DFT results

| compound | functional | remark | nearest-neighbour distance to Cu at the saddle point for the most facile hop [Å] | vertical distance above the clean surface's outermost atom at the saddle of the minimum-barrier hop [Å] | Bader charge at the saddle point of the lowest-barrier hop [e] | adatom local spin magnetic moment, magnitude, by Hirshfeld analysis at the saddle of the minimum-barrier hop [Bohr magnetons] |
|---|---|---|---|---|---|---|
| single W adatom on Ir-substituted Cu(111) (Ir in 1/4 of the top layer) | r2SCAN+rVV10 | the added element's arrangement is assumed | 2.28 | 1.46 | 0.63 | 1.72 |